DFT results

We ran CCSD(T)//ωB97X-D3(BJ) on gaseous Rh(N2) (name: (dinitrogen)rhodium) (remark: not checked against measurements) and found that its VIE is 7.42 eV, its AIE is 7.31 eV, its vertical electron affinity is 0.71 eV and its anion VDE is 1.19 eV.

We ran ωB97M-V//ωB97X-D3(BJ) on gaseous Mo(C4H6)(CO)2 (name: (butadiene)dicarbonylmolybdenum) (remark: not checked against measurements) and found that its VIE is 7.24 eV, its vertical electron affinity is 1.06 eV, its adiabatic electron affinity (EA_a) is 1.33 eV and its anion VDE is 1.74 eV.

When gaseous MoCpCl (name: chloro(cyclopentadienyl)molybdenum) is calculated with ωB97M-V//ωB97X-D3(BJ) (remark: not checked against measurements), the VIE is 6.81 eV, the AIE is 6.64 eV, the vertical electron affinity is 0.85 eV, the adiabatic electron affinity (EA_a) is 0.92 eV and the anion VDE is 0.90 eV.

When gaseous Nb(NtBu)H2 (name: (tert-butylimido)dihydridoniobium) is calculated with r2SCAN-D4//ωB97X-D3(BJ) (remark: not checked against measurements), the VIE is 7.12 eV, the vertical electron affinity is 0.51 eV, the adiabatic electron affinity (EA_a) is 1.03 eV and the anion VDE is 1.54 eV.

We ran ωB97M-V//ωB97X-D3(BJ) on gaseous LaH2(OH) (name: dihydrido(hydroxo)lanthanum) (remark: not checked against measurements) and found that its VIE is 8.67 eV, its AIE (cation rearranges) is 6.24 eV, its vertical electron affinity is 0.46 eV, its adiabatic electron affinity (EA_a) is 0.53 eV and its anion VDE is 0.63 eV.

When gaseous NbS (name: niobium monosulfide) is calculated with ωB97M-V//ωB97X-D3(BJ) (remark: not checked against measurements), the VIE is 7.15 eV and the AIE is 7.13 eV.

We ran ωB97M-V//ωB97X-D3(BJ) on gaseous AsH2Et (name: ethylarsine) and found that its VIE is 9.38 eV and its AIE is 8.79 eV.

We ran r2SCAN-D4//ωB97X-D3(BJ) on gaseous NiI(NH2) (name: amidoiodonickel) (remark: not checked against measurements; an electronic state is unsure) and found that its VIE is 8.72 eV.

When gaseous YCp2 (name: bis(cyclopentadienyl)yttrium) is calculated with r2SCAN-D4//ωB97X-D3(BJ) (remark: not checked against measurements), the VIE is 4.79 eV, the AIE is 4.79 eV, the vertical electron affinity is 0.38 eV, the adiabatic electron affinity (EA_a) is 0.47 eV and the anion VDE is 0.48 eV.

When gaseous HOCl (name: hypochlorous acid) is calculated with ωB97M-V//ωB97X-D3(BJ) (remark: not checked against measurements), the VIE is 11.18 eV, the AIE is 10.96 eV, the adiabatic electron affinity for forming the anion as weakly bound fragments is 1.97 eV and the vertical photodetachment energy of the anion (loosely associated fragments) is 4.46 eV.

When gaseous ZnEt(nPr) (name: ethyl(propyl)zinc) is calculated with B2GP-PLYP-D3(BJ)//ωB97X-D3(BJ), the VIE is 8.53 eV.

When gaseous BH2(OEt) (name: ethoxyborane) is calculated with CCSD(T)//ωB97X-D3(BJ) (remark: not checked against measurements), the VIE is 11.38 eV and the AIE is 10.33 eV.

We ran PBE0-D3(BJ)//ωB97X-D3(BJ) on gaseous TiCl(NH2) (name: amidochlorotitanium) (remark: not checked against measurements) and found that its VIE is 7.38 eV, its AIE is 7.15 eV, its vertical electron affinity is 0.62 eV, its adiabatic electron affinity (EA_a) is 0.67 eV and its anion VDE is 0.72 eV.

When gaseous IrO2H (name: hydridodioxoiridium) is calculated with B2GP-PLYP-D3(BJ)//ωB97X-D3(BJ) (remark: not checked against measurements), the VIE is 10.77 eV, the AIE is 10.90 eV, the vertical electron affinity is 1.14 eV, the adiabatic electron affinity (EA_a) is 1.66 eV and the anion VDE is 1.78 eV.

When gaseous LaCl3(AsH3) (name: (arsine)trichlorolanthanum) is calculated with B2GP-PLYP-D3(BJ)//ωB97X-D3(BJ) (remark: not checked against measurements), the VIE is 10.57 eV, the AIE is 9.20 eV, the vertical electron affinity is 0.57 eV, the adiabatic electron affinity (EA_a) is 1.07 eV and the anion VDE is 1.40 eV.

We ran CCSD(T)//ωB97X-D3(BJ) on gaseous MoCl4 (name: molybdenum tetrachloride) (remark: not checked against measurements) and found that its VIE is 8.89 eV, its AIE is 8.79 eV, its vertical electron affinity is 1.95 eV, its adiabatic electron affinity (EA_a) is 2.83 eV and its anion VDE is 3.41 eV.

We ran CCSD(T)//ωB97X-D3(BJ) on gaseous ZnCl(OH) (name: chloro(hydroxo)zinc) (remark: not checked against measurements) and found that its VIE is 11.45 eV, its AIE is 11.19 eV, its adiabatic electron affinity (EA_a) is 0.62 eV and its anion VDE is 2.09 eV.

We ran r2SCAN-D4//ωB97X-D3(BJ) on gaseous CF2I2 (name: difluorodiiodomethane) (remark: this method's mean absolute error is over its lab check's limit) and found that its VIE is 9.32 eV.

We ran PBE0-D3(BJ)//ωB97X-D3(BJ) on gaseous GaMe(iBu) (name: isobutyl(methyl)gallium) (remark: not checked against measurements) and found that its VIE is 6.71 eV, its AIE is 5.64 eV, its vertical electron affinity is 0.49 eV, its adiabatic electron affinity (EA_a) is 0.96 eV and its anion VDE is 1.27 eV.

We ran r2SCAN-D4//ωB97X-D3(BJ) on gaseous IrOBr2 (name: dibromooxoiridium) (remark: not checked against measurements) and found that its VIE is 9.11 eV, its AIE is 9.07 eV, its vertical electron affinity is 2.29 eV, its adiabatic electron affinity (EA_a) is 2.68 eV and its anion VDE is 3.13 eV.

We ran PBE0-D3(BJ)//ωB97X-D3(BJ) on gaseous SnCl2(NMe2) (name: dichloro(dimethylamido)tin) (remark: not checked against measurements) and found that its VIE is 8.70 eV, its AIE is 8.02 eV, its vertical electron affinity is 2.39 eV, its adiabatic electron affinity (EA_a) is 2.97 eV and its anion VDE is 3.55 eV.

When gaseous RuCl2(CO)3 (name: tricarbonyldichlororuthenium) is calculated with B2GP-PLYP-D3(BJ)//ωB97X-D3(BJ) (remark: not checked against measurements), the VIE is 9.66 eV, the AIE is 9.44 eV, the vertical electron affinity is 2.40 eV, the adiabatic electron affinity (EA_a) is 2.90 eV and the anion VDE is 3.35 eV.

We ran B2GP-PLYP-D3(BJ)//ωB97X-D3(BJ) on gaseous GaH2Cl (name: chlorodihydridogallium) and found that its VIE is 11.04 eV.

We ran r2SCAN-D4//ωB97X-D3(BJ) on gaseous TiF2 (name: titanium difluoride) and found that its VIE is 8.08 eV.